crystal, symmetry, case, method, remark, result
InGaAlAs3, P3m1, "(11-20) facet, thickness t = 6.2 Å", HSE06, -, theoretical energy band gap 1.0 eV
B3P2N, Cmc2_1, -, PBE, -, Vickers hardness HV from an empirical formula 29.48 GPa; longitudinal wave speed cL in a polycrystal 12.19 km/s; transverse acoustic velocity vT in polycrystalline form 7.911 km/s; elastic Debye temperature θD 1215 K
FeCoNi, Imm2, "(0 1 0) facet, thickness t = 7.0 Å", LDA, -, average nearest-neighbor distance ⟨dNN⟩ 2.393 Å; film thickness measured between the outermost atomic centers 5.188 Å; minimum interatomic distance 2.389 Å
B27 titanium monosilicide, -, -, PET-OMat-S (machine-learned potential), -, cell volume per atom 15 Å³ per atom
In3GaAs2Sb2, P3m1, -, PET-MAD-S 1.6 (machine-learned potential), -, GH 25.53 GPa; E_VRH 65.62 GPa; elastic stiffness coefficient c11 86.74 GPa; elastic stiffness coefficient c12 35.89 GPa; elastic stiffness coefficient c13 26.75 GPa; elastic stiffness coefficient c33 106.4 GPa
delafossite LuAgO2, -, "Mn_Ag center, substituted fraction x = 1/7", PBEsol, -, lattice constant a 3.400 Å; c lattice constant 18.36 Å; avg. dopant–NN distance (2 neighbors) 1.867 Å; ΔV/V (per-atom volumes) -0.600 %
SnBiSbS4, -, free-standing 2D crystal, PBEsol, doubtful, CBM depth below vacuum 5.3 eV
β-indium(II) selenide, P6_3/mmc, "free-standing 2D crystal, 1-layer slab", PBEsol+D3, -, energy of cleavage 0.4 J m⁻²
arsenic(III) selenide (As2Se3), P2_1/c, "free-standing 2D crystal, 2-layer-thick film", SevenNet-0+D3(BJ) (machine-learned potential), -, energy of cleavage 0.4 J m⁻²
Al4HfZrC5, R3m, "neutral Hf_Al center (site 2 of 4), 33-site supercell", r²SCAN, -, density of states N(E) averaged over approximately EF ± 0.4 eV 0.094 states/eV per atom
Ga2Al3NP4, Cm, "(010) surface, 5.6 Å film", PBE, -, VBM depth below vacuum 5.6 eV
InGa2As3, I-4m2, "(1 0 0) facet, thickness t = 10.4 Å", rVV10, -, VBM depth below vacuum 4.9 eV
Sn2Ge3Se3Te2, Cm, "neutral Te-on-Sn antisite (6-fold site), 30-atom cell", vdW-DF-cx, -, theoretical energy gap between occupied and unoccupied states 0.000 eV
Al7P3SbAs3, P1, -, PET-OMat-S (machine-learned potential), -, bulk elastic modulus 70 GPa
zinc blende mercury(II) selenide, F-43m, "(1 1 0) facet, thickness t = 8.7 Å", r²SCAN, -, average nearest-neighbor distance ⟨dNN⟩ 2.600 Å; film thickness measured between the outermost atomic centers 7.017 Å; minimum interatomic distance 2.598 Å
cubic barium metastannate, Pm-3m, "neutral Va_O center, 40-atom supercell, referenced to the pure elements", SevenNet-l3i5 (machine-learned potential), -, ΔEf 3.7 eV
WMoN2, Imm2, -, LDA, -, density of states N(E) averaged over approximately EF ± 0.2 eV 0.525 states/eV per atom; mean Fermi speed 5.838 10⁵ m/s
Au2Ag7InSn2, Amm2, -, PET-MAD-S 1.6 (machine-learned potential), -, bulk elastic modulus 77 GPa
Si3GeO8, Immm, -, SevenNet-0 (machine-learned potential), -, enthalpy of mixing ΔH_mix from the P42/mnm end members SiO2 and GeO2 22.51 meV/atom
NiBiP, Pca21, "(100) surface, 9.0 Å film", PBE, -, WF 4.0 eV
SiGe, P-3m1, "As_Ge center (site 2 of 3), substituted fraction x = 1/24", LDA, "doubtful: the moment doesn't fit the electron count, so bands are partly filled on this k-mesh", net μ_spin per cell 0.554 μ_B; largest atomic spin magnetic moment 0.021 μ_B
HfTaS2Se2, -, sheet, LDA, doubtful, density of states N(E) averaged over approximately EF ± 0.4 eV 0.373 states/eV per atom
rammelsbergite (nickel diarsenide), -, "(0 1 0) facet, thickness t = 8.6 Å", r²SCAN, doubtful: it includes the strain energy of another functional's geometry, E_surf 1.0 J m⁻²
Y4AsPSe3, P-6m2, -, LDA, -, enthalpy of formation -1.4 eV atom⁻¹